DFT results

At the SevenNet-0 (machine-learned potential) level, the (11-20) NiSe surface (R3m, rhombohedral) (14.8 Å thin film) shows a surface energy of 0.27 J/m².